{"formula": "TaRuAu", "sg": "I4mm, #107", "xc": "DFT-PBEsol", "ΔH_f [eV/atom]": -0.18}
{"formula": "CuNi3O4", "sg": "Fmmm, #69", "xc": "DFT-PBEsol", "volume per atom [A^3/atom]": 9.9}